Computed values

h-BN in P63/mmc, Be on B's site next to Be on B's site, at the measured lattice, charge -1, spin 1/2, about C2 symmetry, nucleus: B with 3 N at 1.41 to 1.47 Å, 2.86 Å from the atom with the most spin, mean of 2 alike
functional: HSE06 hybrid DFT
remark: in a test radical the isotropic part was over 25% off the all-electron value
A(¹¹B) principal value (smallest in magnitude): -1.86 MHz
intermediate-magnitude principal value of A(¹¹B): -3.41 MHz
largest-magnitude principal value of A(¹¹B): -3.71 MHz
core polarisation term of the ¹¹B isotropic HFCC: -0.34 MHz